## amorphous In-Zn oxide (In:Zn = 1:3), In atom (bonded to 5 O; 2.83 Å from the defect) at interstitial H (charge +1; as a hydroxyl; nearest metals Zn at 2.3 Å, In at 2.5 Å, In at 2.5 Å, In at 2.7 Å and In at 2.8 Å)
r²SCAN results
remark: not checked against measurements; a learned potential made the glass; without the cell's charged background, about 0.2 eV higher per unit of positive charge; with the core hole its sign may differ
initial-state indium 1s core-electron binding energy minus its mean value in the film without defects: 0.51 eV
initial-state ΔBE(In 1s) vs. the same atom without the defect: 0.10 eV